First-principles data

1. Y21Se12Cl2 (P1), close pair: r²SCAN shortest Cl–Cl distance 3.819 Å